{"compound": "ordered Cs2Ga2.5Al0.5", "space_group": "C2, No. 5", "method": "DFT (r2SCAN)", "d_NN(Ga–Ga) [Å]": 2.47, "minimum gallium–aluminum bond distance d_min [Å]": 2.48, "minimum cesium–gallium bond distance d_min [Å]": 3.76}